DFT results

MACE-MPA-0 (machine-learned potential) gives Hf3V2Ti3 [Immm] (remark: without LO-TO splitting) a maximum zone-center phonon frequency (no LO-TO splitting) of 214 1/cm.
RS-DDH predicts that silicon dioxide [I4_1/amd] (starting from the anatase phase) has a calculated band gap Eg of 9.9 eV. In the lab, SiO2 (α-quartz, P3121) shows a band gap of 8.9 eV.
mBEEF gives SnCa6SiO2 [Fm-3m] a volume of 22 Å³ per atom.
PET-OMat-S (machine-learned potential) predicts that InAl4P4As [R3m] has a formation energy per atom of -0.5 eV per atom.
r²SCAN predicts that TiZr3O8 [I-42m] ((001) biaxial strain, ε = +0.8%) has a calculated smallest valence-to-conduction band gap at the same k-point of 3.897 eV.
r²SCAN gives Au4Pt2Ca [I4/mmm] a volume of 19 Å³ per atom.
vdW-DF3-opt1 gives KCN [Pmmn] a calculated smallest valence-to-conduction band gap at the same k-point of 5.235 eV.
PBEsol gives NiTa3Ge2Si2 [Pmm2] a formation energy per atom of -0.2 eV per atom.
PBEsol predicts that Ag2CaSrO4 [C2/c] has a formation energy per atom of -1.6 eV per atom.
LDA predicts that beta-MoSi2 [P6222] has a calculated band gap Eg of 0.0 eV.
PBEsol gives AuCs3Ge4 [Pmmn] (uniaxial strain ε = -1% along [010]) (remark: doubtful) a hole effective mass (harmonic mean over directions) of 0.408 m0.
r2SCAN+D3(BJ) gives CuBi [Pmma] (-1% biaxial strain in the (001) plane) an E(ε) − E(0) of 2.565 meV per atom and a half-trace of the in-plane stress tensor (compression negative) of -1.772 GPa.